DFT results

Task: estimate the HSE06-D3(BJ)//r2SCAN+rVV10 with a ωB97M-V cluster correction result for the etch step (*O)3SiBr + HF(g) + H2O(g) → (*O)3SiF + HBr(g) + H2O(g) (HF replacing Br, with H2O as the proton's relay) on (101) surface of α-cristobalite SiO$_2$ with a single-silanol density of 4.9 nm⁻² (cell area 1.63 nm²) (remark: not checked against measurements).
Answer: energy change on co-adsorbing the two unreacted molecules (negative means bound) -1.25 eV, reaction energy from separated reactants to separated products -0.52 eV, E(adsorbed products) − E(separated reactants) -1.23 eV and energy to remove the two co-adsorbed product molecules to the gas phase 0.71 eV